First-principles data

La2Pd3ZnSi4 (P-4m2) by r2SCAN -> ΔEf -0.9 eV atom⁻¹
C12H25NO13 (P1, No. 1) by r2SCAN+rVV10 -> ΔEf -0.6 eV atom⁻¹
Ga2CoLa4 (P21/m, No. 11) by r2SCAN -> ΔEf -0.4 eV atom⁻¹
VUC2 (Pnma, No. 62) by r2SCAN -> ΔEf -0.5 eV atom⁻¹
Ti7W6O30 (P1) by r2SCAN+U -> ΔEf -2.6 eV atom⁻¹
Ru2YLaSi2 (P4mm, No. 99) by r2SCAN -> ΔEf -0.9 eV atom⁻¹
GaAu5Pd6 (Immm, No. 71) by r2SCAN -> ΔEf -0.2 eV atom⁻¹
Ir4MgLa2Si3 (P-4m2, No. 115) by r2SCAN -> ΔEf -1.0 eV atom⁻¹